Calculated properties

At the DFT-PBEsol level, CrO4U (space group No. 14) shows a shortest nearest-neighbor distance of 1.914 angstrom.